PET-OMAD-S (machine-learned potential) predicts that AgO₂P (P4mm) (at 1.5 GPa) (remark: without LO-TO splitting) has a highest-frequency Γ mode without LO–TO splitting of 593 cm⁻¹.
MEAM (force field) predicts that δ-NTi (+2% biaxial strain in the (001) plane) (remark: without LO-TO splitting) has a highest-frequency Γ mode without LO–TO splitting of 519 cm⁻¹.
r2SCAN gives CoO₄S (Cmcm) (at 4.5 GPa) (remark: without LO-TO splitting) a highest-frequency Γ mode without LO–TO splitting of 1235 cm⁻¹.
PBEsol predicts that SSe₂Sn₃ (P-3m1) (at 3 GPa) (remark: without LO-TO splitting) has a highest-frequency Γ mode without LO–TO splitting of 212 cm⁻¹.
SevenNet-l3i5 (machine-learned potential) gives Heusler-type Mn₃Si (remark: without LO-TO splitting) a highest-frequency Γ mode without LO–TO splitting of 338 cm⁻¹.
PBEsol predicts that Ge₃Sn (P-6m2) (remark: without LO-TO splitting) has a highest-frequency Γ mode without LO–TO splitting of 276 cm⁻¹.
MACE-MPA-0 (machine-learned potential) predicts that ZrN (P63/mmc) (on the lattice of NbN) (remark: without LO-TO splitting) has a highest-frequency Γ mode without LO–TO splitting of 674 cm⁻¹.
PBE+D3 gives a two-dimensional crystal of SSb₂Te₂ (+2.25% biaxial strain in its plane) (remark: without LO-TO splitting) a highest-frequency Γ mode without LO–TO splitting of 208 cm⁻¹.
r2SCAN predicts that a sheet of BN (-1% biaxial strain in its plane) (remark: without LO-TO splitting) has a highest-frequency Γ mode without LO–TO splitting of 1419 cm⁻¹.
PET-OMat-S+D3(BJ) (machine-learned potential) predicts that Hf2ZrS6 (C2/m) (-1.5% biaxial strain in the (001) plane) (remark: without LO-TO splitting) has a highest-frequency Γ mode without LO–TO splitting of 343 cm⁻¹.
PBEsol predicts that BaO₆SrZr₂ (Amm2) (remark: without LO-TO splitting) has a highest-frequency Γ mode without LO–TO splitting of 754 cm⁻¹.
GFN1-xTB (tight binding) predicts that MoS₈TaW₂ (P-6m2) (remark: without LO-TO splitting) has a highest-frequency Γ mode without LO–TO splitting of 443 cm⁻¹.